Simulation summary

| crystal | space group | functional | result |
|---|---|---|---|
| FeNiIrZn | I-4m2 | DFT (r2SCAN) | μ_0M_s 0.99 T; P(EF) -31 % |
| Co7Pd | No. 187 | DFT (r2SCAN) | (ρλ)_max (worst transport axis) 10.5 ×10⁻¹⁶ Ω m²; degree of transport spin polarisation 69 % |
| CeBe13 | Fm-3c | DFT (r2SCAN) | ⟨V_Bader⟩(Ce) 19.2 Å³; ⟨V_Bader⟩(Be) 9.0 Å³ |
| AgXeF9 | No. 87 | r2SCAN+rVV10 | electron effective mass in the ab plane 14 mₑ |
| CeNi5In | No. 194 | DFT (r2SCAN) | minimum Ni–Ni interatomic distance 2.41 angstrom; shortest Ni–In bond length 2.61 angstrom; shortest Ce–Ni bond length 2.80 angstrom |
| Pb3Zr2TiO9 | No. 8 | DFT (r2SCAN) | energy separation ΔE to the next valence band 0.68 eV |
| Y6SnGe2Se3 | No. 12 | r2SCAN+rVV10 | EFG Vzz (Sn) 6.92 ×10²¹ V/m²; quadrupole asymmetry parameter for tin 0.28; EFG Vzz (Ge) -0.62 ×10²¹ V/m²; quadrupole asymmetry parameter for germanium 0.32; Ge quadrupolar coupling constant CQ (absolute value) 2.96 MHz; highest-frequency Ge NQR line 0.490 MHz |
| KAuH2 | Pnma | DFT (r2SCAN) | computed direct gap Eg^dir 2.89 eV; computed Eg (with SOC) 2.47 eV |